Computed values

AlBN2 (P-4m2, tetragonal), (100)-oriented surface, 4.2-Å-thick slab
functional: DFT-HSE06
mean NN distance: 1.646 Å
extent of the slab's atomic coordinates along the surface normal: 2.994 Å
minimum atomic pair distance r_min: 1.532 Å

CuSiO3 (Pmma), Bi substituting for Si, 1 in 6
functional: DFT-r2SCAN
remark: not the ground state
total magnetic moment per cell: 5 Bohr magnetons
maximum local spin moment: 0.718 Bohr magnetons

TiMo (Pmmn, orthorhombic), (010)-oriented surface, 11.0-Å-thick slab
functional: WC
remark: doubtful: it includes the strain energy of another functional's geometry
E_surf: 2.91 J/m2

HfLiAu3Hg (Cm, monoclinic)
functional: MACE-MPA-0 (machine-learned potential)
Debye temperature ΘD from the average sound velocity: 158.8 K